VHfSe4 (space group P2/m) by DFT-PBEsol (remark: doubtful: the average over energy may be far from the value at the Fermi level itself, and can even change the other way) -> near-Fermi-level density of states (DOS, window half-width ≈ 0.2 eV) 0.455 states/eV per atom, spin polarization around the Fermi energy 70.17 %
Fe4SeTe3 (space group P4mm) by rev-vdW-DF2 -> near-Fermi-level density of states (DOS, window half-width ≈ 0.2 eV) 0.738 states/eV per atom, spin polarization around the Fermi energy 11.63 %, highest spin magnetic moment among all atomic sites 1.956 Bohr magnetons
murashkoite (iron monophosphide), (001) in-plane biaxial strain of +2% by rev-vdW-DF2 (remark: not the ground state) -> near-Fermi-level density of states (DOS, window half-width ≈ 0.2 eV) 0.521 states/eV per atom, spin polarization around the Fermi energy -50.17 %, highest spin magnetic moment among all atomic sites 0.419 Bohr magnetons; vs measured: unstrained FeP (MnP type, Pnma): ordered moment 0.41 μB (for Fe, double helix)
ReWS4 (space group P-6m2) by DFT (LDA) (remark: doubtful: the run may have ended in a false, metastable or unconverged electronic or spin state) -> near-Fermi-level density of states (DOS, window half-width ≈ 0.2 eV) 0.596 states/eV per atom, spin polarization around the Fermi energy 3.92 %, highest spin magnetic moment among all atomic sites 0.172 Bohr magnetons